DFT results

Q: What does ωB97M-V//ωB97X-D3(BJ) give for gaseous MoCpBr2 (name: dibromo(cyclopentadienyl)molybdenum) (remark: the doublet is spin-contaminated, so the true gap may differ much)?
A: The electronic energy of the doublet relative to the quartet is 0.28 eV.

Task: estimate the B2GP-PLYP-D3(BJ)//ωB97X-D3(BJ) result for gaseous TiEt (name: ethyltitanium) (remark: the doublet is spin-contaminated, so the true gap may differ much).
Answer: electronic energy of the doublet relative to the quartet 0.34 eV

Q: What does r2SCAN-D4//ωB97X-D3(BJ) give for gaseous MoCl3(PMe3)2 (name: trichlorobis(trimethylphosphine)molybdenum)?
A: The electronic energy of the doublet relative to the quartet is 0.26 eV.

Q: What does PBE0-D3(BJ)//ωB97X-D3(BJ) give for gaseous IrCp⁻ (quartet, anion of: (cyclopentadienyl)iridium)?
A: The electronic energy of the doublet relative to the quartet is 0.51 eV.

Task: estimate the r2SCAN-D4//ωB97X-D3(BJ) result for gaseous RhF2 (name: rhodium difluoride) (remark: the doublet is spin-contaminated, so the true gap may differ much).
Answer: electronic energy of the doublet relative to the quartet 0.23 eV

Task: estimate the B2GP-PLYP-D3(BJ)//ωB97X-D3(BJ) result for gaseous RhBr⁺ (quartet, cation of: rhodium monobromide) (remark: the doublet is spin-contaminated, so the true gap may differ much).
Answer: electronic energy of the doublet relative to the quartet 0.37 eV

Task: estimate the r2SCAN-D4//ωB97X-D3(BJ) result for gaseous MoCl3(NCMe) (name: (acetonitrile)trichloromolybdenum).
Answer: electronic energy of the doublet relative to the quartet 0.27 eV

Q: What does ωB97M-V//ωB97X-D3(BJ) give for gaseous RhOBr⁻ (quartet, anion of: bromooxorhodium) (remark: the doublet is spin-contaminated, so the true gap may differ much)?
A: The electronic energy of the doublet relative to the quartet is 0.35 eV.

Task: estimate the B2GP-PLYP-D3(BJ)//ωB97X-D3(BJ) result for gaseous WCp2⁺ (quartet, cation of: bis(cyclopentadienyl)tungsten) (remark: the doublet is spin-contaminated, so the true gap may differ much).
Answer: electronic energy of the doublet relative to the quartet 0.51 eV

Task: estimate the ωB97M-V//ωB97X-D3(BJ) result for gaseous ZrCpCl⁻ (quartet, anion of: chloro(cyclopentadienyl)zirconium) (remark: the doublet is spin-contaminated, so the true gap may differ much; a ground state's spin is unsure).
Answer: electronic energy of the doublet relative to the quartet -0.03 eV

Task: estimate the r2SCAN-D4//ωB97X-D3(BJ) result for gaseous CoH(chd)⁻ (quartet, anion of: (1,3-cyclohexadiene)hydridocobalt) (remark: the doublet is spin-contaminated, so the true gap may differ much; a ground state's spin is unsure).
Answer: electronic energy of the doublet relative to the quartet -0.15 eV

Q: What does B2GP-PLYP-D3(BJ)//ωB97X-D3(BJ) give for gaseous PdOCl (name: chlorooxopalladium) (remark: the doublet is spin-contaminated, so the true gap may differ much)?
A: The electronic energy of the doublet relative to the quartet is 0.36 eV.

Q: What does ωB97M-V//ωB97X-D3(BJ) give for gaseous ReI5⁺ (quartet, rearranged, cation of: rhenium pentaiodide) (remark: the doublet is spin-contaminated, so the true gap may differ much; a ground state's spin is unsure)?
A: The electronic energy of the doublet relative to the quartet is 0.04 eV.

Q: What does B2GP-PLYP-D3(BJ)//ωB97X-D3(BJ) give for gaseous CoO2 (name: cobalt dioxide) (remark: the doublet is spin-contaminated, so the true gap may differ much; a ground state's spin is unsure)?
A: The electronic energy of the doublet relative to the quartet is 1.04 eV.

Task: estimate the B2GP-PLYP-D3(BJ)//ωB97X-D3(BJ) result for gaseous Ru(allyl)Br⁺ (quartet, cation of: (allyl)bromoruthenium) (remark: a ground state's spin is unsure).
Answer: electronic energy of the doublet relative to the quartet -0.09 eV

Q: What does ωB97M-V//ωB97X-D3(BJ) give for gaseous RhHF2⁺ (quartet, cation of: difluorohydridorhodium)?
A: The electronic energy of the doublet relative to the quartet is 0.35 eV.